Calculated properties

The (10-10) surface of wurtzite GaN [P63mc] (5.6 Å film) was studied in PET-OMAD-S (machine-learned potential), where its surface energy equals 1.6 J/m^2.
Within SevenNet-l3i5 (machine-learned potential), a (001)-oriented beta-gallium oxide surface [No. 12] (film 22.9 angstroms in thickness) is found to have a surface energy of 1.0 J/m^2.
Within DFT-PBE, a (100)-oriented Ni5Ag2 surface [No. 12] (film 10.2 angstroms in thickness) is found to have a surface energy of 1.6 J/m^2.
Within RPBE, a (11-20)-oriented ordered Ga0.5Al0.5N surface [No. 156] (film 9.5 angstroms in thickness) (remark: doubtful: it includes the strain energy of another functional's geometry) is found to have a surface energy of 1.8 J/m^2.
a (10-10)-oriented MgZn2-type YRe2 surface (film 4.7 angstroms in thickness) was studied in DFT-r2SCAN (remark: doubtful: it includes the strain energy of another functional's geometry), where its surface energy equals 2.2 J/m^2.
a (11-20)-oriented LuLa surface [No. 187] (film 10.6 angstroms in thickness) was studied in DFT-r2SCAN, where its surface energy equals 0.9 J/m^2.
a (100)-oriented Nb2S5 surface [No. 5] (film 11.7 angstroms in thickness) was studied in DFT-r2SCAN, where its surface energy equals 0.2 J/m^2.
Within PET-OMAD-S (machine-learned potential), the (010) surface of W3Ge2Si4 [Fmm2] (6.9 Å film) is found to have a surface energy of 1.9 J/m^2.